3C-SiC:Pb (F-43m, [Pb] = 1.5×10²¹ cm⁻³, 3.12% of C sites) (periodic array of neutral dopants, at the undoped r2SCAN lattice, no spin-orbit coupling) was studied in r2SCAN meta-GGA (remark: not checked against measurements; the conduction band edge is ill-defined), where its shift on doping of the lowest level into which the conduction band edge splits equals -0.419 eV, its spectral weight of the lowest level into which the conduction band edge splits equals 31 %, its shift on doping of the second-lowest level into which the conduction band edge splits equals 0.155 eV and its spectral weight of the second-lowest level into which the conduction band edge splits equals 64 %.
Within r2SCAN meta-GGA, an O atom (bonded to 2 In and 1 Ga; 3.80 Å from the defect) at interstitial H (charge -1; as H on metal; nearest metals In at 1.7 Å, Ga at 2.6 Å, In at 2.8 Å, In at 3.0 Å and In at 3.4 Å) in amorphous In-Ga mixed oxide with a molar In-to-Ga ratio of 2:1 (remark: not checked against measurements; a learned potential made the glass; usually not the lowest form at this charge; includes a lasting rearrangement of the glass; without the cell's charged background, about 0.2 eV higher per unit of positive charge; with the core hole its sign may differ) is found to have an initial-state O 1s binding-energy shift (relative to its element's mean in the defect-free film) of -0.37 eV and an initial-state O 1s binding-energy shift (relative to the same atom without the defect) of 0.19 eV.
the first-order saddle point on the gas-phase protolysis pathway from Hf(OH)<sub>3</sub>F + H<sub>2</sub>O to Hf(OH)<sub>4</sub> + HF (singlet path) was studied in ωB97X-D3(BJ), where its Hf-F distance (breaking bond) equals 2.32 Å, its Hf-F Mayer bond order (breaking bond) equals 0.34, its H-O distance (breaking bond) equals 1.29 Å, its H-O Mayer bond order (breaking bond) equals 0.36, its Hf-O distance (forming bond) equals 2.10 Å and its Hf-O Mayer bond order (forming bond) equals 0.65.
Within RPBE, an isolated S adatom on Ir(111) (remark: not checked against measurements) is found to have an adsorption energy from the free atom (negative if bound) of -4.836 eV.
Within r2SCAN+rVV10, a free-standing (101)-oriented anatase TiO<sub>2</sub> film (I41/amd, 6 cation layers thick) (2×1 cell, bare, doped with 2 Ga for Ti and 1 O vacancy per 39 Å² cell, dopants in the middle layers) (remark: not checked against measurements) is found to have a mean change on doping in the bond vectors of cation layer 1 (counted from the surface, mean of both faces) of 0.02 Å, a mean change on doping in the bond vectors of cation layer 2 (counted from the surface, mean of both faces) of 0.06 Å and a mean change on doping in the bond vectors of cation layer 3 (counted from the surface, mean of both faces) of 0.31 Å.
An O atom (bonded to 1 In and 1 Ga; to 2 In and 1 Ga without the defect; 3.92 Å from the defect) at interstitial H (charge -1; as a hydroxyl; nearest metals In at 2.6 Å, In at 2.7 Å, In at 2.7 Å, In at 3.0 Å and In at 3.1 Å) in amorphous 4:1:1 indium-gallium-zinc oxide was studied in r2SCAN meta-GGA (remark: not checked against measurements; a learned potential made the glass; it may ionize in a larger cell; metals trap two of the electrons, and in HSE06 such forms are almost never as stable as charge +1; without the cell's charged background, about 0.2 eV higher per unit of positive charge; with the core hole its sign may differ), where its initial-state O 1s binding-energy shift (relative to its element's mean in the defect-free film) equals -0.89 eV and its initial-state O 1s binding-energy shift (relative to the same atom without the defect) equals -0.45 eV.
Within LC-ωPBE-D3(BJ)/SMD//B3LYP-D4, the Si–O bond-breaking reaction in NH<sub>3</sub>-assisted aqueous hydrolysis of a low-k organosilicate, modeled by the Si(OSiH<sub>3</sub>)(CH<sub>3</sub>)<sub>2</sub>-OSiH<sub>3</sub> cluster (3 further explicit waters, etchant at 1 mol/L, associative path) (remark: this method missed its lab check) is found to have a Gibbs energy barrier at 25 °C (largest rise from the reactants or any minimum reached first) of 89.1 kJ/mol and a log10 of the Eyring rate per bond in s⁻¹ (25 °C, 1 mol/L of etchant) of -2.8.
a shorted capacitor of polar (Pca21) ZrO2 (001) between CoAl(110) electrodes (8 cation planes thick, CsCl-type CoAl strained to fit the film, abrupt single-domain model, polarization counted from cubic fluorite, polarized from bottom to top, with one O moved from the film's outermost layer into the electrode at the top interface, one per 80 Å², neutral cell, planes counted from the interface that the polarization points away from) was studied in r2SCAN+rVV10 (remark: not checked against measurements; the electrode is strained by up to 6.5%), where its defect-induced band shift relative to the Fermi level in cation plane 7 equals -0.30 eV and its defect-induced band shift relative to the Fermi level in cation plane 8 equals -0.08 eV.
Within rev-vdW-DF2, the reaction Mo(N(CH3)2)4(NH3)* → Mo(N(CH3)2)3(NH3)* + N(CH3)2* on Mo/N-terminated β-Mo2N(001) (remark: this method missed its lab check; only an estimate, as no saddle converged) is found to have an activation barrier from the adsorbed reactant of 0.17 eV.
An O atom (bonded to 3 In and 1 Zn; 3.80 Å from the defect) at an O vacancy holding one H (charge +1; as H on metal; the missing O was bonded to 3 In; nearest metals In at 2.1 Å, In at 2.3 Å, In at 2.5 Å, Zn at 3.4 Å and In at 3.5 Å) in amorphous 5:1:6 indium-gallium-zinc oxide was studied in r2SCAN meta-GGA (remark: not checked against measurements; a learned potential made the glass; without the cell's charged background, about 0.2 eV higher per unit of positive charge; with the core hole its sign may differ), where its initial-state O 1s binding-energy shift (relative to its element's mean in the defect-free film) equals 0.13 eV and its initial-state O 1s binding-energy shift (relative to the same atom without the defect) equals 0.17 eV.
Within HSE06 ΔSCF on r2SCAN+rVV10 geometries, a Si atom (in C4H12NSi; bonded to 2 H and N, and to Ge of the surface) of the adsorbed product of the step SiH2(NEt2)2 → SiH2(NEt2)* + NEt2* on bare Ge(100), with buckled dimers (p(2×2)) (coverage 0.78 per nm²) (remark: its lab check passed, but had no case like this; the product may have lower forms) is found to have a core-level Si 2p3/2 binding energy (from the vacuum level of the adsorbate-free surface, calibrated to one measured line) of 104.92 eV.
Within ωB97M-V/SMD//B3LYP-D4, aqueous-phase B–O hydrolysis of the borosilicate glass model B(OH)<sub>2</sub>–OSi(OH)<sub>3</sub> with H<sub>3</sub>O⁺ as the acid (4 further explicit waters, etchant at 1 mol/L, associative path) (remark: this method missed its lab check; probably too high, as the hydronium must stay beside the bond) is found to have an electronic energy of the reactant complex relative to the separated reactants of -45.8 kJ/mol, an electronic energy of the first transition state relative to the separated reactants (B-O forms) of -15.0 kJ/mol, an electronic energy of the first intermediate relative to the separated reactants (adduct) of -29.8 kJ/mol, an electronic energy of the second transition state relative to the separated reactants (H transfer) of -10.1 kJ/mol, an electronic energy of the second intermediate relative to the separated reactants (adduct) of -10.6 kJ/mol and an electronic energy of the third transition state relative to the separated reactants (B-O breaks and H transfer) of -6.0 kJ/mol.
An In atom (bonded to 5 O; 3.37 Å from the defect) at interstitial H (charge +1; as a hydroxyl; nearest metals Zn at 2.3 Å, Zn at 2.4 Å, Zn at 2.6 Å, Zn at 2.6 Å and Zn at 2.6 Å) in amorphous In-Zn mixed oxide with a molar In-to-Zn ratio of 1:2 was studied in r2SCAN meta-GGA (remark: not checked against measurements; a learned potential made the glass; without the cell's charged background, about 0.2 eV higher per unit of positive charge; with the core hole its sign may differ), where its initial-state In 1s binding-energy shift (relative to its element's mean in the defect-free film) equals -0.04 eV and its initial-state In 1s binding-energy shift (relative to the same atom without the defect) equals 0.04 eV.
substitutional Li on the Ta site in amorphous TaB<sub>2</sub> (mean over sites) was studied in RPBE on r2SCAN geometries (remark: not checked against measurements; a learned potential made the glass), where its substitution energy (against bulk Li and bulk Ta) equals 0.87 eV.
Within r2SCAN+rVV10, the reaction O-H* + SiMe(NMe2)3 → O-SiMe(NMe2)2* + HNMe2 (first ligand exchange) on a-SiO<sub>2</sub> slab with a surface OH concentration of 4.1 per nm² (1.45 nm² cell) (remark: not checked against measurements; one patch of a glass that a learned potential made) is found to have an adsorption energy before reaction (negative if bound) of -1.37 eV, a reaction energy (from the separated reactants to the separated products) of -1.49 eV, a reaction energy (from the separated reactants to the adsorbed products, before desorption) of -1.96 eV and a desorption energy of the gaseous product of 0.47 eV.
Ca on Al's site in zinc-blende AlP [F-43m] was studied in DD-RSH-CAM (remark: this method missed its lab check), where its transition level above valence band (+1/0) equals 0.34 eV, its transition level below conduction band (+1/0) equals 2.15 eV, its transition level above valence band (0/-1) equals 0.72 eV and its transition level below conduction band (0/-1) equals 1.77 eV.
Within r2SCAN meta-GGA, a Pd-for-Al substitution in Ga<sub>3</sub>AlP<sub>4</sub> [P-43m] (an ordered alloy) is found to have a distance from the Pd atom to its nearest neighbour, P (charge +2) of 2.34 Å, a displacement of the Pd atom from the lattice site (charge +2) of 0.08 Å, a distance from the Pd atom to its nearest neighbour, P (charge -2) of 2.34 Å, a displacement of the Pd atom from the lattice site (charge -2) of 0.02 Å, a distance from the Pd atom to its nearest neighbour, P (charge -3) of 2.32 Å and a displacement of the Pd atom from the lattice site (charge -3) of 0.02 Å.
AlI3 adsorbed on Al-terminated Ni2Al3(10-11) was studied in rev-vdW-DF2 (remark: this method missed its lab check; some starts fell apart, so it may be short-lived), where its adsorption energy (negative if bound) equals -2.92 eV and its formation energy (against Al(s), HI(g) and H2(g)) equals -5.64 eV.
Within r2SCAN+rVV10, the reaction Si-N + HBr → Si-Br + H-N of one molecule with one Si-N bond in amorphous Hf2Si2O5N2 (at one 1.78 Å bond picked for a low transition state, with the attacked Si bonded to 2 O and 2 N, and the leaving N to 1 Si and 3 Hf at angles of 98°, 112° and 136° to the bond) (remark: this method missed its lab check on reaction energies; a learned potential made the glass; other bonds change too; the search is unsure in glasses with a metal) is found to have a reaction energy (from the free gas and the empty glass, negative if favourable) of 0.16 eV.
H_i point defect near the interface of a-Al<sub>2</sub>O<sub>3</sub> on a-Si<sub>3</sub>N<sub>4</sub> (2.3 Å into the amorphous Si3N4 from interface 2, bonded to 1 N at charge +1, bonded to 1 Al + 1 Si at charge -1) was studied in r2SCAN meta-GGA (remark: one site in one model; the H stays a proton, with its electrons on the stack's own atoms; its depth differs with its charge; the same calculation in HSE06 missed its lab check), where its effective correlation energy U (charge 0) equals -3.49 eV.
diffusion of the interstitial C along the coincidence interface of Si-terminated CoSi2(111) with β-Si3N4(0001) (matched at 4:1 surface cells, rotated by 0°, Si3N4 strained by -1.2% and -1.2%) was studied in RPBE (remark: the same calculation in r2SCAN missed its lab check; an idealized interface; the defect's lowest form includes an antisite, and might come apart; some host atoms leave their sites in the lowest form; depends on the coverage, as the cell is narrow), where its migration barrier in the easiest direction minus the bulk's equals 0.28 eV and its migration barrier in the easiest direction minus the bulk's, plus the segregation energy equals -0.64 eV.
the gas-phase dissociation SbH2(OSiMe3)⁻ → SbH(OSiMe3)⁻ + H was studied in ωB97M-V//ωB97X-D3(BJ) (remark: not checked against measurements), where its dissociation energy at 0 K equals 1.64 eV.
Within r2SCAN+rVV10, a regular Si-O bond near the interface of HfSiO4 on Si(001) (0.1 Å into the Si from interface 1, the upper (001) face of Si against HfSiO4, total charge 0, reaction: among the atoms of Si-O + H2O, a step that breaks O-H and forms Si-O and O-H) (remark: one path at one site in one model; a more direct path may be much lower; not checked against measurements) is found to have a forward barrier of 1.80 eV and a reverse barrier of 0.56 eV.
Within harmonic transition-state theory on r2SCAN+rVV10//rev-vdW-DF2, the elementary reaction Mo(C<sub>6</sub>H<sub>6</sub>)<sub>2</sub>(ads) → Mo(cyclo[CCHCHCHCHCH])(C<sub>6</sub>H<sub>6</sub>)(ads) + H(ads) on Mo(110) bearing 9.1 pre-adsorbed CO per nm² (1.75 nm² cell) (remark: the same calculation in rev-vdW-DF2 missed its lab check on clean surfaces' barriers; the program warned about an electronic state; the barrier may be too low, as DFT didn't follow the whole path; DFT didn't follow the whole path; may be too fast, as any rise to the separated fragments isn't counted) is found to have a log10 of the forward rate constant in s⁻¹ (200 °C) of 4.2, a log10 of the forward rate constant in s⁻¹ (300 °C) of 5.7 and a log10 of the forward rate constant in s⁻¹ (400 °C) of 6.8.